Simulation summary

Q: What does r²SCAN give for HfO8Ti3 (Immm) (+1.6% strain along the [100] axis, no transverse cell relaxation) (remark: doubtful)?
A: The average electron effective mass is 1.12 mₑ.